SevenNet-0 (machine-learned potential) run on Ba2SrCaP2O (#63) finished: bulk modulus = 48 GPa
r2SCAN run on kyanite (Al2SiO5) (#2), -2.4% biaxial strain in the (100) plane finished: d_max from Al to its first coordination shell = 1.980 angstrom, strain perpendicular to the (100) plane = 1.305 %
AM05 run on RbBe4As3 (#123) finished: hole effective mass (harmonic mean over directions) = 0.246 mₑ
HSE06 run on La2Pd4GeSb3 (#115) (remark: doubtful: it includes the strain energy of another functional's geometry) finished: enthalpy of formation = -1.1 eV atom⁻¹
r2SCAN+SOC run on Y2Mn2Ga2B (C2/m), +1% biaxial strain in the (100) plane finished: electronic density of states near the Fermi level (within about 0.2 eV) = 0.597 states/eV per atom
PET-OMat-S (machine-learned potential) run on AgIn5 (Cmmm), -1.6% biaxial strain in the (100) plane (remark: doubtful: it relaxed to a cell whose proportions differ from the given one's by over 8%) finished: V/N = 26 A^3/atom
r2SCAN+D3(BJ) run on SbNS2F6 (C2/m), at 1 GPa finished: theoretical electronic band gap = 2.7 eV
PET-OMat-S (machine-learned potential) run on hcp Ni (#194), +1.5% uniaxial strain along [0001] finished: E(ε) − E(0) = 2.213 meV per atom, uniaxial tensile stress (negative in compression) = 4.355 GPa
PBEsol run on Y3ZnN (#123) finished: electronic density of states near the Fermi level (within about 0.2 eV) = 1.038 states/eV per atom, shear modulus (VRH average) = 44.95 GPa, aggregate Young's modulus Y (VRH) = 114.3 GPa, elastic modulus C11 = 138.5 GPa, elastic modulus C12 = 50.73 GPa, elastic modulus C13 = 61.63 GPa
PET-OMat-S (machine-learned potential) run on TaTiP (#62) finished: enthalpy of formation = -0.9 eV atom⁻¹
r2SCAN run on MnGaGe (P4/nmm), spins alternating (001) planes finished: electronic density of states near the Fermi level (within about 0.4 eV) = 0.468 states/eV per atom, highest spin moment of any atom = 3.212 μ_B, ΔE vs. FM start = 1.68 meV per Mn atom; vs experiment: MnGaGe (Cu2Sb type, P4/nmm): ordered moment = 1.66 μB (for Mn, M(I) site)
SCAN run on WSnS2Se2 (#156) finished: theoretical electronic band gap = 0.0 eV